First-principles data

Task: estimate the PBEsol (partly with r²SCAN force constants) + T-matrix and Boltzmann transport result for Y_In in zinc blende InP (neutral, 1e20 defects/cm³) (remark: the same calculation in r2SCAN missed its lab check).
Answer: mean defect scattering rate of 0.5 THz phonons 0.17 ns⁻¹, mean defect scattering rate of 1 THz phonons 5.1 ns⁻¹, mean defect scattering rate of 1.5 THz phonons 57 ns⁻¹, mean defect scattering rate of 2 THz phonons 35 ns⁻¹ and mean defect scattering rate of 3 THz phonons 1.4 ns⁻¹

Task: estimate the RPBE + transition-state theory with r²SCAN vibrations result for Hf_ad on Hf/Si-terminated C49-HfSi2(001) (ideal cut) (remark: the same calculation in r2SCAN missed its lab check on pure metals' adatoms; its lowest form is Hf on Si's site plus Si adatom; a lower path may exist; uses lower magnetic states in which it wasn't relaxed; this ideal face wouldn't be stable in equilibrium).
Answer: base-10 logarithm of the defect diffusion coefficient (cm²/s) across [100] at 300 °C -27.9, lg(δD) for surface mass transport, δD in cm³/s, T = 100 °C, across [100], stoichiometric crystal -75.8, lg(δD) for surface mass transport, δD in cm³/s, T = 300 °C, across [100], stoichiometric crystal -52.2 and lg(δD) for surface mass transport, δD in cm³/s, T = 400 °C, across [100], stoichiometric crystal -45.6